{"compound": "cobalt metastannate", "space_group": "R3c, No. 161", "method": "r²SCAN+U", "avg. Bader charge (Co) [e]": 1.39, "avg. Bader charge (Sn) [e]": 2.57, "avg. Bader charge (O) [e]": -1.32}
{"compound": "YMnInTe3", "space_group": "Pnma", "method": "r²SCAN+rVV10", "avg. Bader charge (Y) [e]": 1.83, "avg. Bader charge (Mn) [e]": 0.85, "avg. Bader charge (In) [e]": 0.59, "avg. Bader charge (Te) [e]": -1.09}
{"compound": "CrFeB3", "space_group": "Cmcm", "method": "r²SCAN", "avg. Bader charge (Cr) [e]": 1.12, "avg. Bader charge (Fe) [e]": 0.50, "avg. Bader charge (B) [e]": -0.54}
{"compound": "K1 O8 P2 Ta1", "space_group": "P-3, No. 147", "method": "r²SCAN", "avg. Bader charge (K) [e]": 0.92, "avg. Bader charge (Ta) [e]": 3.16, "avg. Bader charge (P) [e]": 3.89, "avg. Bader charge (O) [e]": -1.48}